DFT results

| formula | case | method | remark | IAO atomic charge of boron in the electronic ground state [e] |
|---|---|---|---|---|
| HfO₂/SiO₂ on s-Si₀.₇₅Ge₀.₂₅(001) (pseudomorphic to Si) | added B atom (bonded to 1 O at 1.33 Å and 2 Ge at 2.07 to 2.08 Å; 0.9 Å into the Si0.75Ge0.25 from the Si0.75Ge0.25/SiO2 interface at the channel's lower face) at a Si dangling bond (backed by two Ge and one O) with B in place of the Si (charge 0; 0.9 Å into the Si0.75Ge0.25 from the Si0.75Ge0.25/SiO2 interface at the channel's lower face) in a stack | HSE06 | one small model of the interface; the alloy is an ordered stand-in | 0.08 |